triclinic CuBiW₂O₈ (space group P1, no. 1), (001) biaxial strain, ε = -1% | r2SCAN | total (electronic + ionic) dielectric constant: 45.0
monoclinic BeMg₃Te₃S (space group Cm, no. 8) | PBEsol | total (electronic + ionic) dielectric constant: 8.5
Mg3MoAs4 (space group Pmn21) | PBEsol (remark: doubtful) | total (electronic + ionic) dielectric constant: 23.2
tetragonal ordered Mg₀.₅Hg₀.₅F₂ (space group P4/mmm, no. 123) | PBEsol | total (electronic + ionic) dielectric constant: 12.1
tetragonal Cs₂Na₂Mg₄SbAs₃ (space group I4mm, no. 107) | r2SCAN | total (electronic + ionic) dielectric constant: 12.1
tetragonal ZnAl₂SnN₄ (space group I-42m, no. 121) | PBEsol | total (electronic + ionic) dielectric constant: 10.2
rhombohedral LuAgSSe (space group R-3m, no. 166), +3% biaxial strain in (11-20), no Poisson relaxation | PBEsol (remark: doubtful) | total (electronic + ionic) dielectric constant: 34.3
layered perovskite Rb₂MgF₄ | r²SCAN+D3(BJ) | total (electronic + ionic) dielectric constant: 5.5
monoclinic magnesium tin nitride (space group Cm, no. 8) | r2SCAN (remark: doubtful) | total (electronic + ionic) dielectric constant: 10.1
monoclinic CdZn₂Te₃ (space group Cm, no. 8) | r2SCAN | total (electronic + ionic) dielectric constant: 10.7
tetragonal CsRbMg₂P₂ (space group P4mm, no. 99) | r2SCAN | total (electronic + ionic) dielectric constant: 10.3
K3SeO4H (space group P-43m) | SG4 | total (electronic + ionic) dielectric constant: 6.3
InGaZnO4 (space group R3m), -4.5% uniaxial strain along [11-20] | PBEsol (remark: doubtful) | total (electronic + ionic) dielectric constant: 11.5
rhombohedral magnesium hexafluorosilicate (space group R-3, no. 148) | r2SCAN | total (electronic + ionic) dielectric constant: 4.4
rhombohedral KCuCl₂ (space group R-3m, no. 166), (0001) biaxial strain, ε = +1% | r2SCAN | total (electronic + ionic) dielectric constant: 3.3
monoclinic strontium aluminate (space group C2, no. 5) | PBEsol | total (electronic + ionic) dielectric constant: 12.0
tetragonal YNbO4 (space group I41/a) | r2SCAN | total (electronic + ionic) dielectric constant: 18.6
monoclinic Ba₂AgAuO₄ (space group C2/m, no. 12) | r2SCAN (remark: doubtful) | total (electronic + ionic) dielectric constant: 16.8
tetragonal MgHgZn₂Te₄ (space group I-42m, no. 121) | PBEsol (remark: doubtful) | total (electronic + ionic) dielectric constant: 12.6
tetragonal Ca₄Bi₂O (space group I4/mmm, no. 139) | PBEsol+D3(BJ) (remark: doubtful) | total (electronic + ionic) dielectric constant: 26.2
rhombohedral K₂PbSnCl₆ (space group R3, no. 146) | r2SCAN | total (electronic + ionic) dielectric constant: 16.4
cubic calcium metagermanate (space group Pm-3m, no. 221), lattice parameters set to CaSiO₃ values | PBEsol | total (electronic + ionic) dielectric constant: 20.6; vs measured: CaGeO3 (perovskite, Pnma): static permittivity 25 (approximate, decompressed high-pressure phase, infrared reflectivity)
monoclinic Cs₄Pt₂S₂TeSe (space group Cm, no. 8), pressure: 8 GPa | PBEsol (remark: doubtful) | total (electronic + ionic) dielectric constant: 9.8
zincblende magnesium selenide | r²SCAN+D3(BJ) | total (electronic + ionic) dielectric constant: 6.6